DFT-r2SCAN predicts that a (101) slab of MoSi2-type HfPd2 has a surface energy γ of 2.0 J m-2.